FeCo (space group Pm-3m), sheared along [1-11] on (110), cell otherwise free to relax by PBEsol -> shortest Co–Co bond length at peak stress among bonds present in the unstrained crystal 2.62 Å, d<sub>max</sub>(Co–Co) at peak stress over the neighbour pairs of the undeformed lattice 3.09 Å, shortest Fe–Fe bond length at peak stress among bonds present in the unstrained crystal 2.62 Å, d<sub>max</sub>(Fe–Fe) at peak stress over the neighbour pairs of the undeformed lattice 3.09 Å, d<sub>min</sub>(Co–Fe) at peak stress (neighbor pairs of the unstrained lattice) 2.4 Å, length of the longest original Co–Fe bond at the stress maximum 2.49 Å